Simulation summary

When Mn at the W position (MnW) in 2H-WS2 [P63/mmc] (site fraction 1/8) is calculated with rVV10, the energy of substitution is 1.60 eV.
When Zr2TaFe [P4mm] is calculated with LDA (remark: doubtful: it includes the strain energy of another functional's geometry), the heat of formation is -0.03 eV/atom.
When neutral Cu on the Mn site (CuMn) in LiCu3MnSe4 [P-43m] (36 atoms/cell) is calculated with r2SCAN, the DOS near E_F (about ±0.4 eV) is 0.549 states/eV per atom, the spin polarization near the Fermi level is 36.05 %, the total magnetic moment per cell is 7.887 Bohr magnetons and the largest local magnetic moment (spin contribution) is 3.512 Bohr magnetons.
When Ti at the Sc position (TiSc) in Sc4C3 [I-43d] (site fraction 1/32) is calculated with r2SCAN, the energy of substitution is 0.52 eV.
In the lab, ZnS0.5Te0.5 (alloy) shows a band gap of 2.36 eV. When ordered ZnS0.5Te0.5 [R3m] is calculated with DSH, the calculated maximum bandgap in the neighbourhood of the Fermi energy is 1.639 eV and the calculated energy of the lowest unoccupied state relative to the highest occupied state is 1.639 eV.
We ran MS-B86bl on Ag at the Mg position (AgMg) in Mg2PdBi [P4/mmm] (site fraction 1/16) and found that its DOS near E_F (about ±0.4 eV) is 0.343 states/eV per atom.
We ran r²SCAN+SOC on neutral Sc on the Sb site (ScSb) (site 2 of 2) in ScSb [P63/mmc] (32 atoms/cell) and found that its DOS near E_F (about ±0.4 eV) is 0.446 states/eV per atom.
We ran rVV10 on As at the Se position (AsSe) (site 1 of 4) in HfSeTe [P3m1] (site fraction 1/16) and found that its DOS near E_F (about ±0.4 eV) is 0.227 states/eV per atom.
When the (110) surface plane of ZrPdIn2 [P4/mmm] (4.5 Å slab) is calculated with r²SCAN+D3(BJ), the DOS near E_F (about ±0.2 eV) is 0.959 states/eV per atom.
We ran LDA on the (100) surface of Ti2Pt2Pd [P4/mbm] (10.9 Å film) and found that its calculated band gap is 0.00 eV.
We ran HSE06 on a neutral Fe vacancy defect (VFe) in WFe4Zn [F-43m] (24 atoms/cell) and found that its DOS near E_F (about ±0.4 eV) is 0.414 states/eV per atom, its spin polarization near the Fermi level is -4.86 %, its total magnetic moment per cell is 35.28 Bohr magnetons and its largest local magnetic moment (spin contribution) is 3.025 Bohr magnetons.
We ran r2SCAN on a neutral Ga vacancy defect (VGa) (site 4 of 4) in Ga3As2Sb [R3] (supercell size: 24 atoms, reference: pure elements) and found that its defect formation energy is 3.11 eV.